Task: estimate the PET-MAD-S 1.6 (machine-learned potential) result for TlAlBi2 (space group P4/mmm).
Answer: G_Hill 8.33 GPa, Young's modulus (Voigt–Reuss–Hill average) 22.96 GPa, elastic constant C11 37.28 GPa, elastic constant C12 25.07 GPa, elastic constant C13 29.56 GPa and elastic constant C33 43.87 GPa

Task: estimate the DFT (LDA) result for 2H-tungsten(IV) sulfide.
Answer: G_Hill 55.98 GPa, Young's modulus (Voigt–Reuss–Hill average) 133.9 GPa, elastic constant C11 267.2 GPa, elastic constant C12 58.12 GPa and elastic constant C13 15.66 GPa
Measurements on WS2 (P63/mmc) find a Young's modulus of 302.4 GPa (monolayer).

Q: What does PET-OMat-S (machine-learned potential) give for TaNbC2 (space group P-6m2)?
A: The G_Hill is 100.4 GPa, the Young's modulus (Voigt–Reuss–Hill average) is 268.1 GPa, the elastic constant C11 is 439.0 GPa, the elastic constant C12 is 174.8 GPa, the elastic constant C13 is 153.9 GPa and the elastic constant C33 is 604.4 GPa.

Task: estimate the DFT (LDA) result for ordered AlP0.5As0.5 (space group Pmn2_1).
Answer: G_Hill 43.98 GPa and Young's modulus (Voigt–Reuss–Hill average) 112.0 GPa

Task: estimate the DFT-PBE result for Cs3IBr2 (space group P-6m2).
Answer: G_Hill 4.16 GPa, Young's modulus (Voigt–Reuss–Hill average) 10.86 GPa, elastic constant C11 12.95 GPa, elastic constant C12 7.22 GPa and elastic constant C13 6.10 GPa

Task: estimate the DFT (LDA) result for Bi2SbSe3 (space group P3m1).
Answer: G_Hill 27.07 GPa, Young's modulus (Voigt–Reuss–Hill average) 68.25 GPa, elastic constant C11 95.13 GPa, elastic constant C12 30.57 GPa, elastic constant C13 32.88 GPa and elastic constant C33 56.78 GPa

Q: What does GFN1-xTB (tight binding) give for B4PAs2Sb (space group Pmm2)?
A: The G_Hill is 116.9 GPa, the Young's modulus (Voigt–Reuss–Hill average) is 278.2 GPa, the Poisson's ratio (Voigt–Reuss–Hill average) is 0.190, the Vickers hardness predicted by an empirical model is 17.65 GPa, the longitudinal sound speed in the polycrystalline material is 7.582 km/s and the transverse wave speed cT in a polycrystalline solid is 4.689 km/s.

Task: estimate the PET-OMat-S+D3(BJ) (machine-learned potential) result for ordered AlTe0.5Se0.375S0.125 (space group P3m1).
Answer: G_Hill 16.92 GPa, Young's modulus (Voigt–Reuss–Hill average) 42.24 GPa, elastic constant C11 80.24 GPa, elastic constant C12 20.95 GPa, elastic constant C13 8.86 GPa and elastic constant C33 36.52 GPa

Q: What does PET-OMat-S (machine-learned potential) give for Cs2PbZnBr6 (space group P4/mmm)?
A: The G_Hill is 8.07 GPa, the Young's modulus (Voigt–Reuss–Hill average) is 21.25 GPa, the elastic constant C11 is 39.04 GPa, the elastic constant C12 is 8.20 GPa, the elastic constant C13 is 9.86 GPa and the elastic constant C33 is 39.92 GPa.

Q: What does GFN1-xTB (tight binding) give for Sn2Ge5Si5 (space group P3m1)?
A: The G_Hill is 29.79 GPa, the Young's modulus (Voigt–Reuss–Hill average) is 78.27 GPa, the elastic constant C11 is 110.5 GPa, the elastic constant C12 is 52.45 GPa, the elastic constant C13 is 43.34 GPa and the elastic constant C33 is 131.6 GPa.

Task: estimate the SevenNet-l3i5 (machine-learned potential) result for Ag2AuIn3Sn2 (space group Pm).
Answer: G_Hill 6.24 GPa and Young's modulus (Voigt–Reuss–Hill average) 17.84 GPa

Task: estimate the PET-OMat-S+D3(BJ) (machine-learned potential) result for Hg2ZnTe3 (space group C2).
Answer: G_Hill 17.00 GPa, Young's modulus (Voigt–Reuss–Hill average) 43.74 GPa, Poisson's ratio (Voigt–Reuss–Hill average) 0.286, longitudinal sound speed in the polycrystalline material 2.641 km/s, transverse wave speed cT in a polycrystalline solid 1.445 km/s and Debye temperature from elastic constants 156.4 K

Task: estimate the PET-OMat-S (machine-learned potential) result for ScNbGe4 (space group I422).
Answer: G_Hill 41.40 GPa, Young's modulus (Voigt–Reuss–Hill average) 105.7 GPa, elastic constant C11 122.9 GPa, elastic constant C12 66.01 GPa, elastic constant C13 54.36 GPa and elastic constant C33 115.3 GPa

Q: What does MACE-MPA-0 (machine-learned potential) give for CoCu3 (space group R-3m)?
A: The G_Hill is 55.02 GPa, the Young's modulus (Voigt–Reuss–Hill average) is 145.9 GPa, the elastic constant C11 is 246.9 GPa, the elastic constant C12 is 108.3 GPa, the elastic constant C13 is 74.36 GPa and the elastic constant C33 is 247.0 GPa.

Q: What does DFT-r2SCAN give for InGaP2 (space group P-4m2) (on the lattice of InGaAs2)?
A: The G_Hill is 38.99 GPa, the Young's modulus (Voigt–Reuss–Hill average) is 90.70 GPa, the elastic constant C11 is 101.2 GPa, the elastic constant C12 is 6.63 GPa and the elastic constant C13 is 25.60 GPa.

Q: What does rigid-ion Morse (force field) give for θ-aluminum(III) oxide (space group C2/m)?
A: The G_Hill is 94.02 GPa, the Young's modulus (Voigt–Reuss–Hill average) is 246.7 GPa, the Poisson's ratio (Voigt–Reuss–Hill average) is 0.312, the longitudinal sound speed in the polycrystalline material is 9.521 km/s, the transverse wave speed cT in a polycrystalline solid is 4.980 km/s and the Debye temperature from elastic constants is 799.4 K.
When Al2O3 (R-3c) is measured, the shear modulus is 160 GPa (typical, >99% Al2O3 sintered ceramic) and the longitudinal speed of sound is 10.7 km/s (ceramic, hot-pressed, density 3.92 g/cm3, ultrasonic velocity). When Al2O3 (corundum, R-3c) is measured, the Young's modulus is 400 GPa, the transverse speed of sound is 6.37 km/s (isotropic polycrystalline average) and the Debye temperature is 1029 K (polycrystal, 298 K, from elastic constants). When Al2O3 (phase not stated) is measured, the Poisson's ratio is 0.22 (ceramic, 99.5% pure).